| Formula | Space group | Functional | Volume [Å³ per atom] |
|---|---|---|---|
| monoclinic MgCd2SbClI2 | Pm | DFT-HSE06 | 39 |
| ScAu4Zn | P-1 | DFT-HSE06 | 18 |